We ran HSE12s on intermetallic Ca2LaZn3(110) [P4/mmm, tetragonal] (10.2-Å-thick slab) and found that its calculated band gap is 0.00 eV.